First-principles data

Compound; Symmetry; Case; Theory; Calculated electronic band gap [eV]
CsVMo2O8; -; (10-10) film, about 15 Å thick; HSE; 1.2
Ta3Al2; P4/mbm; (101) slab, 10.8 Å film; vdW-DF3-opt2; 0.0
CrIr2Ru3; Amm2; -; LDA; 0.0
Cs2IrClBr5; I4mm; -; LDA; 0.0
BaCuBi; I4_1md; (110) slab, 5.0 Å film; HSE; 0.6
PtTa2S4Se2; C2/m; -; HSE06+D3(BJ); 0.0
Sc6Ag5Sn; -; (001) film, about 7 Å thick ({110} on the underlying cubic axes); HSE; 0.0
YbCuSb2; -; (100) surface slab, about 13 Å thick; HSE; 0.0